r2SCAN+rVV10 run on free-standing Hf₀.₅Zr₀.₅O₂ slab (parent phase: tetragonal P42/nmc, orientation: (001), cation layers: 6), uncapped, strained -3% along both in-plane axes, Hf and Zr each occupying every other cation plane, face indexed on a 3.6 × 3.6 × 5.2 Å lattice (remark: not checked against measurements; the k-mesh can miss a band edge) finished: energy from the valence band maximum to the vacuum level (average of both surfaces) = 8.00 eV, depth of the conduction band minimum below the vacuum level, averaged over both faces = 3.64 eV, calculated E_gap (counting any surface states) = 4.36 eV
r2SCAN+rVV10 run on a free-standing (011) film of 8 cation layers cut from monoclinic (P21/c) ZrO2, with 2 × (O replaced by 2 F) on each face per 38 Å² cell (remark: not checked against measurements; the k-mesh can miss a band edge) finished: energy from the valence band maximum to the vacuum level (average of both surfaces) = 9.61 eV, depth of the conduction band minimum below the vacuum level, averaged over both faces = 5.30 eV, calculated E_gap (counting any surface states) = 4.31 eV
HSE06 on r2SCAN+rVV10 geometries run on free-standing HfO₂ slab (parent phase: tetragonal P42/nmc, orientation: (110), cation layers: 6), indices based on a 3.6 × 3.6 × 5.2 Å unit cell, F substituted for 1 O per 26 Å² on each face, 2 F per O removed (remark: this method missed its lab check; it may have no barrier to the lower form; only metastable; the k-mesh can miss a band edge) finished: IP (bulk VBM, higher-vacuum-level side) = 9.50 eV, bulk-referenced ionization potential on the side with the lower vacuum level = 9.36 eV
r2SCAN+rVV10 run on isolated slab of 8 cation layers cut parallel to the (-201) plane of β-Ga₂O₃ (space group C2/m), orientation given in the axes of a 12.2 × 3.0 × 5.8 Å cell, both faces clean (remark: not checked against measurements; the k-mesh can miss a band edge) finished: energy from the valence band maximum to the vacuum level (average of both surfaces) = 8.02 eV, depth of the conduction band minimum below the vacuum level, averaged over both faces = 5.20 eV, calculated E_gap (counting any surface states) = 2.82 eV